Simulation summary

Formula, Space group, System, Method, Remark, Result
Ti5Ta, "P-62m, #189", "uniaxial ε_[0001] = +2.4%, ε_⊥ = 0", PBEsol, -, electronic DOS in a window of about ±0.2 eV centered on the Fermi energy 1.519 states/eV per atom; strain energy per atom 5.711 meV per atom; uniaxial normal stress (compression negative) 4.928 GPa
Zr2Nb2Si3, "C2/m, #12", -, HSE06, -, electronic DOS in a window of about ±0.2 eV centered on the Fermi energy 0.282 states/eV per atom
CuInSe2, "R-3m, #166", ε_biax = +1.5% in the (0001) plane, mBEEF, -, electronic DOS in a window of about ±0.2 eV centered on the Fermi energy 0.459 states/eV per atom; average electron speed at the Fermi level 4.207 10⁵ m/s
Ge4SeTe3, Pm, at 2 GPa, HSE06, -, maximum first-shell bond length around germanium 3.313 Å; ΔV/V -5.088 %
KGaGeO4, "I-4, #82", -, CHGNet 0.3.0 (machine-learned potential), -, volume 17.1 A^3/atom
Co2AlGe, "Fm-3m, #225", -, rSCAN, doubtful: it includes the strain energy of another functional's geometry, formation energy from the elements -0.28 eV atom⁻¹
Ba5LiZn4, "P4/mmm, #123", -, WC, -, electronic DOS in a window of about ±0.2 eV centered on the Fermi energy 0.786 states/eV per atom
CoAg6, "R-3m, #166", -, OFR2, doubtful: it includes the strain energy of another functional's geometry, formation energy from the elements 0.25 eV atom⁻¹
CaAg2S2, P-3m1, at 20 GPa, evGW@r2SCAN, -, photon energy at which the absorption coefficient reaches 10 μm⁻¹ 4.084 eV; reflectance (589 nm) 21.27 %; optical constant n at 589 nm 2.712; optical constant k at λ = 589 nm 0.000; optical constant n at 193 nm 2.715; optical constant k at λ = 193 nm 1.702
BeMg2Te3, "Cmc21, #36", -, PET-OMAD-S+D3(BJ) (machine-learned potential), -, formation energy from the elements -0.58 eV atom⁻¹
LaIrH6, "R-3m, #166", -, PBEsol+SOC, -, effective mass of electrons 0.56 mₑ
MgInGaSiO6, R3, -, MACE-MPA-0 (machine-learned potential), without LO-TO splitting, highest optical phonon frequency at Γ 695 cm-1
TiNi2Si6, "P-3m1, #164", ε_biax = -3% in the (0001) plane, MACE-MPA-0 (machine-learned potential), -, strain energy per atom 19.18 meV per atom; average in-plane stress (tensile positive) -6.963 GPa
beta-PbO, Pbcm, +0.8% uniaxial strain along [001], rev-vdW-DF2, doubtful, hole conductivity effective mass (directional harmonic mean) 2.102 mₑ
KO2Cl, "Cmcm, #63", -, SevenNet-0 (machine-learned potential), -, isotropic shear modulus μ (Hill approximation) 3.93 GPa; Hill-averaged Young's modulus 10.67 GPa; Poisson's ratio (Hill) 0.357; polycrystalline longitudinal elastic wave velocity v_l 2.788 km/s; polycrystalline shear wave velocity 1.314 km/s; Debye temperature from elastic wave velocities 163.8 K
Rh5Sn3, "Cmmm, #65", -, r²SCAN, -, unit-cell parameter a 7.347 Å; lattice constant b 8.420 Å; c lattice constant 4.146 Å; crystal density 11.27 g/cm³; mean NN distance 2.697 Å; minimum first-shell coordination distance d_min of Rh 2.611 Å
Nb2Re2S7Te, "Pm, #6", "ε_[010] = +1.5%, uniaxial", rVV10, -, strain energy per atom 2.285 meV per atom; uniaxial normal stress (compression negative) 2.404 GPa
Zr4C2TeSe, "P-6m2, #187", -, SevenNet-l3i5 (machine-learned potential), -, softest optical mode frequency at q = 0 (negative if unstable) 65.06 cm-1
Mn6ZnGe, P-6m2, -, LDA, -, electronic DOS in a window of about ±0.2 eV centered on the Fermi energy 1.227 states/eV per atom; DOS spin polarization near E_F 17.78 %; highest spin magnetic moment among all atomic sites 2.823 Bohr magnetons
HgAlSbSe, R3m, -, HSE06, -, computed bandgap energy 0.53 eV
ScLiIn2, "P4/mmm, #123", -, MACE-MPA-0 (machine-learned potential), doubtful: it relaxed to a cell whose proportions differ from the given one's by over 8%, formation energy from the elements -0.39 eV atom⁻¹
PdCoNiSi6, Imm2, -, MACE-MPA-0 (machine-learned potential), -, formation energy from the elements -0.34 eV atom⁻¹
MgScCuZn, "P-43m, #215", -, PET-MAD-S 1.6 (machine-learned potential), -, bulk modulus B_0 65 GPa
Cr8Al, I4/mmm, -, PET-OMat-S (machine-learned potential), -, formation energy from the elements -0.02 eV atom⁻¹